First-principles data

CNZr2(10-10) surface (R-3m, rhombohedral), film 3.8 angstroms in thickness by LDA (remark: doubtful: it includes the strain energy of another functional's geometry) -> surface energy 3.0 J m⁻²
L12 Au3Ni by GGA-PBEsol (remark: doubtful) -> DOS within ~0.2 eV of E_F 0.614 states/eV per atom